GFN1-xTB (tight binding) gives InGaAlP3 in P3m1 a C44 of 29.62 GPa, a VRH Poisson's ratio of 0.294, a Vickers hardness HV from an empirical formula of 5.100 GPa, a longitudinal acoustic velocity (polycrystalline average) of 5.644 km s⁻¹, a polycrystalline transverse sound velocity of 3.050 km s⁻¹ and a ΘD (elastic) of 355.3 K. DFT-PBEsol gives Mo a C44 of 107.9 GPa, a VRH Poisson's ratio of 0.304, a longitudinal acoustic velocity (polycrystalline average) of 6.585 km s⁻¹, a polycrystalline transverse sound velocity of 3.497 km s⁻¹ and a ΘD (elastic) of 468.1 K. In the lab, it shows a C44 of 110 GPa (bcc), a Poisson's ratio of 0.293 (fiber), a longitudinal speed of sound of 6370 m/s (bcc, 298 K), a transverse speed of sound of 3.41 km/s (bcc, at 2.25 MHz) and a Debye temperature of 375 K (average value). DFT-PBEsol gives MgAg2In in Fm-3m a C44 of 57.00 GPa and a VRH Poisson's ratio of 0.364. DFT-PBEsol gives cesium iodide (CsI) in Fm-3m a C44 of 2.13 GPa, a VRH Poisson's ratio of 0.307, a longitudinal acoustic velocity (polycrystalline average) of 2.035 km s⁻¹, a polycrystalline transverse sound velocity of 1.074 km s⁻¹ and a ΘD (elastic) of 93.50 K. In the lab, CsI (CsCl structure, Pm-3m) shows a longitudinal speed of sound of 2.212 km/s (polycrystal, derived from elastic constants and density, VRH average) and a Debye temperature of 126.2 K (0 K, from elastic constants, low-temperature limit). In the lab, CsI (CsCl type, Pm-3m) shows a Poisson's ratio of 0.26 and a transverse speed of sound of 1.276 km/s (286 K, Hill average from single-crystal constants, ultrasonic pulse). PET-OMAD-S (machine-learned potential) predicts that intermetallic LaGa2 in P6/mmm has a C44 of 42.88 GPa, a VRH Poisson's ratio of 0.252, a longitudinal acoustic velocity (polycrystalline average) of 4.219 km s⁻¹, a polycrystalline transverse sound velocity of 2.430 km s⁻¹ and a ΘD (elastic) of 282.5 K. DFT-PBEsol gives intermetallic MgSr in Pm-3m a C44 of 20.98 GPa, a VRH Poisson's ratio of 0.240, a longitudinal acoustic velocity (polycrystalline average) of 3.845 km s⁻¹, a polycrystalline transverse sound velocity of 2.248 km s⁻¹ and a ΘD (elastic) of 226.4 K. SevenNet-l3i5 (machine-learned potential) gives MoRuCo2 in P4/mmm a C44 of 145.2 GPa, a VRH Poisson's ratio of 0.353, a longitudinal acoustic velocity (polycrystalline average) of 6.071 km s⁻¹, a polycrystalline transverse sound velocity of 2.896 km s⁻¹ and a ΘD (elastic) of 417.4 K. PET-MAD-S 1.6 (machine-learned potential) gives intermetallic TiNbWAl5 in P4/mmm a C44 of 80.85 GPa and a VRH Poisson's ratio of 0.323. PET-OMAD-S (machine-learned potential) predicts that cadmium zinc oxide (CdZnO2) in P3m1 has a C44 of 19.70 GPa, a VRH Poisson's ratio of 0.397, a longitudinal acoustic velocity (polycrystalline average) of 4.884 km s⁻¹, a polycrystalline transverse sound velocity of 2.021 km s⁻¹ and a ΘD (elastic) of 283.5 K. DFT-PBE predicts that rock-salt BaO has a C44 of 35.66 GPa, a VRH Poisson's ratio of 0.279, a longitudinal acoustic velocity (polycrystalline average) of 4.493 km s⁻¹, a polycrystalline transverse sound velocity of 2.487 km s⁻¹ and a ΘD (elastic) of 295.0 K. In experiments on it, the C44 is 34.4 GPa (rocksalt), the Poisson's ratio is 0.287 (rock salt, 296 K, adiabatic, Hill average of single-crystal constants, ultrasonic pulse), the longitudinal speed of sound is 4.528 km/s (rock salt, 296 K, adiabatic, Hill average of single-crystal constants, ultrasonic pulse), the transverse speed of sound is 2.476 km/s (rock salt, 296 K, adiabatic, Hill average of single-crystal constants, ultrasonic pulse) and the Debye temperature is 320 K. PET-MAD-S 1.6 (machine-learned potential) gives TaV2CN2 in P3m1 a C44 of 192.0 GPa, a VRH Poisson's ratio of 0.192, a longitudinal acoustic velocity (polycrystalline average) of 7.931 km s⁻¹, a polycrystalline transverse sound velocity of 4.896 km s⁻¹ and a ΘD (elastic) of 758.8 K. MACE-MPA-0 (machine-learned potential) predicts that intermetallic TaPt2Al in P4/mmm has a C44 of 123.8 GPa, a VRH Poisson's ratio of 0.338, a longitudinal acoustic velocity (polycrystalline average) of 4.567 km s⁻¹, a polycrystalline transverse sound velocity of 2.262 km s⁻¹ and a ΘD (elastic) of 304.8 K.